{"formula": "Li2TaNbO6", "sg": "R3", "case": "+2% biaxial strain in the (0001) plane, other dimensions held", "xc": "GLLB-SC", "theoretical band gap [eV]": 5.93}
{"formula": "Zn2SeTe", "sg": "P3m1", "xc": "B3PW91", "theoretical band gap [eV]": 1.68, "lab value": "ZnSe0.5Te0.5 (alloy, F-43m): band gap = 2.3 eV"}
{"formula": "InGaAlP3", "sg": "Cm", "case": "-4.5% uniaxial strain along [010]", "xc": "GW (G0W0 from PBE)", "theoretical band gap [eV]": 1.78}
{"formula": "Ga6P5As", "sg": "P-4m2", "xc": "HSE06@PBE", "theoretical band gap [eV]": 2.10}